Calculated properties

Ni6SnS2 (I4mm) | DFT-r2SCAN | average Bader charge of Ni: 0.12 e | average Bader charge of Sn: 0.56 e | average Bader charge of S: -0.64 e
SmDyS2I2 (Pmm2) | r2SCAN+rVV10 | cell volume per atom: 34.8 Å³/atom
rhombohedral CaMn2HfO6 (R3, no. 146) | r2SCAN+U | net magnetic moment μ: 0.80 μB/atom
monoclinic AgBi2F8 (C2/m, no. 12) | DFT-r2SCAN | modulus of the Ag atomic spin moment with SO coupling: 0.55 Bohr magnetons